Simulation summary

Ru₂Al₃ (space group I4/mmm, tetragonal), Os2Al3-type structure, in shear on (110) along [1-10], other stresses relaxed
functional: DFT-r2SCAN
minimum Al–Al distance at maximum stress among atoms that are neighbors in the unstrained crystal: 2.68 Å
length of the longest original Al–Al bond at the stress maximum: 3.41 Å
shortest Ru–Al bond length at peak stress among bonds present in the unstrained crystal: 2.52 Å
d_max(Ru–Al) at peak stress over pairs that are neighbors at zero strain: 2.79 Å
minimum Ru–Ru distance at maximum stress among atoms that are neighbors in the unstrained crystal: 2.99 Å
length of the longest original Ru–Ru bond at the stress maximum: 2.99 Å